Ir_2 cluster on a 1T-PtSe$_{2}$ monolayer, unreacted with the surface by HSE06+D3(BJ)//r2SCAN+rVV10 (remark: the same calculation in r2SCAN+rVV10 missed its lab check; rests on an intact structure that is metastable against reacting with the surface; the flat form isn't level) → energy of the heaped or upright form less the flat-lying form 0.32 eV
cluster of 5 Mn atoms on Cu(111), unreacted with the surface by DFT-PBEsol (remark: the same calculation in r2SCAN+rVV10 missed its lab check) → energy of the heaped or upright form less the flat-lying form 0.53 eV
Co_3 on Si(111):CH$_{3}$, one CH$_{3}$ per outermost Si atom, unreacted with the surface by DFT-PBEsol (remark: the same calculation in r2SCAN+rVV10 missed its lab check; may include a change of the surface itself; an atom lies within the surface; the flat form isn't level) → energy of the heaped or upright form less the flat-lying form 2.28 eV
supported Ti_5 cluster on bare TiN(100), unreacted with the surface by r2SCAN+rVV10 (remark: this method missed its lab check) → energy of the heaped or upright form less the flat-lying form 0.33 eV
Cu_5/Si$_{0.5}$Ge$_{0.5}$(100)-(2×1) with each surface dimer atom capped by one H, unreacted with the surface by rev-vdW-DF2 (remark: the same calculation in r2SCAN+rVV10 missed its lab check; rests on an intact structure that is metastable against reacting with the surface) → energy of the heaped or upright form less the flat-lying form 0.04 eV
4-atom Cu cluster on Ge(100)-(2×1):H with one H on each dimer atom, unreacted with the surface by HSE06+D3(BJ)//r2SCAN+rVV10 (remark: the same calculation in r2SCAN+rVV10 missed its lab check; may include a change of the surface itself; an atom lies within the surface; rests on an intact structure that is metastable against reacting with the surface; the flat form isn't level) → energy of the heaped or upright form less the flat-lying form 0.15 eV
Cu3 adsorbed on the fluorinated α-Al$_{2}$O$_{3}$(0001) surface with 15.3 bridging F atoms per nm², unreacted with the surface by r2SCAN+rVV10 (remark: this method missed its lab check) → energy of the heaped or upright form less the flat-lying form -0.20 eV
supported Ti_6 cluster on bare MgO(100), unreacted with the surface by r2SCAN+rVV10 (remark: this method missed its lab check; the program warned about an electronic state) → energy of the heaped or upright form less the flat-lying form -0.95 eV
cluster of 6 Ni atoms on Ru(0001), unreacted with the surface by RPBE (remark: the same calculation in r2SCAN+rVV10 missed its lab check) → energy of the heaped or upright form less the flat-lying form 1.20 eV
Mo cluster with 2 atoms on θ-TaN(0001), the next N sites being fully occupied by NH, unreacted with the surface by DFT-PBEsol (remark: the same calculation in r2SCAN+rVV10 missed its lab check; rests on an intact structure that is metastable against reacting with the surface; an idealized termination) → energy of the heaped or upright form less the flat-lying form 0.30 eV
Mg_6 on graphene, unreacted with the surface by rev-vdW-DF2 (remark: the same calculation in r2SCAN+rVV10 missed its lab check; a larger cell may hold a lower, longer shape; the flat form may be barely stable, or a saddle) → energy of the heaped or upright form less the flat-lying form -0.18 eV
Cu_2 on the (101) surface of α-cristobalite SiO$_{2}$ bearing 4.9 F atoms per nm², unreacted with the surface by DFT-PBEsol (remark: the same calculation in r2SCAN+rVV10 missed its lab check) → energy of the heaped or upright form less the flat-lying form -0.13 eV
cluster of 4 Rh atoms on Ir(111), unreacted with the surface by DFT-PBEsol (remark: the same calculation in r2SCAN+rVV10 missed its lab check; a larger cell may hold a lower, longer shape) → energy of the heaped or upright form less the flat-lying form 1.18 eV
supported Rh_3 cluster on bare m-HfO$_{2}$(-111), unreacted with the surface by rev-vdW-DF2 (remark: the same calculation in r2SCAN+rVV10 missed its lab check) → energy of the heaped or upright form less the flat-lying form -0.05 eV
a 6-atom Cu cluster on bare GaN(10-10), unreacted with the surface by rev-vdW-DF2 (remark: the same calculation in r2SCAN+rVV10 missed its lab check) → energy of the heaped or upright form less the flat-lying form 0.01 eV
supported Co_2 cluster on bare RuO$_{2}$(110), unreacted with the surface by DFT-PBEsol (remark: the same calculation in r2SCAN+rVV10 missed its lab check; rests on an intact structure that is metastable against reacting with the surface; the slab's magnetism may be an artefact) → energy of the heaped or upright form less the flat-lying form 1.90 eV